Computed values

(10-10) Zn6S5Se surface (No. 157), film thickness 17.2 Å / LDA (remark: doubtful: it includes the strain energy of another functional's geometry) / surface energy: 0.6 J/m2
(100) ordered HgSn0.5Si0.5As2 surface (No. 82), film thickness 9.0 Å / HISS (remark: doubtful: it includes the strain energy of another functional's geometry) / surface energy: 0.7 J/m2